crystal & space group & case & functional & remark & result \\
\hline
the aqueous oxidation of the Ge-Ge bond of Ge(GeH3)3-GeH3 (a cluster model of germanium) by H2O2 & - & 3 further explicit waters, etchant at 1 mol/L, one-step oxidation & ωB97M-V/SMD//B3LYP-D4 & this method missed its lab check; probably too high, as this functional overestimates saddles with a long O-O bond & Gibbs energy of the transition state relative to the separated reactants (2 Ge-O bonds form, Ge-Ge breaks, O-O breaks and H transfer, 25 °C) 180.3 kJ/mol \\
M-phase (P21/c) HfO2 (010) film with 6 layers of metal ions and vacuum on both sides & - & biaxially strained by -1.5%, no adsorbates & one-shot HSE06 on r2SCAN+rVV10 orbitals and geometries & this method missed its lab check; the k-mesh can miss a band edge & ionisation energy (from the bulk band edge, mean of both faces) 9.18 eV \\
orthorhombic ZrCuSi & Pnma, #62 & after r2SCAN structural relaxation, unit cell with b < a < c & LAK + Boltzmann transport with a constant mean free path & the same calculation in r2SCAN missed its lab check & apparent carrier density from the size of the mean Hall coefficient at 295 K 2.14 ×10²² cm⁻³; Hall mobility at 295 K per nm of mean free path 1.49 cm²/(V s) \\
ZnInGaO4 & R3m & Mn on In's site & DD-RSH-CAM & this charge state isn't settled & distance from the Mn atom to its nearest neighbour, O (charge -1) 2.22 Å; displacement of the Mn atom from the lattice site (charge -1) 0.01 Å \\